First-principles data

Q: What does PBEsol give for the neutral Ge vacancy (V_{Ge}) (site 2 of 8) in Sn3Ge4 (space group Cm, No. 8) (calculated in a cell of 42 atoms)?
A: The DOS within ~0.4 eV of EF is 0.219 states/eV per atom.

Task: estimate the mTASK result for a GaIn4As2Sb3(100) slab (space group Imm2, No. 44) (slab thickness = 8.9 Å).
Answer: electron affinity 3.4 eV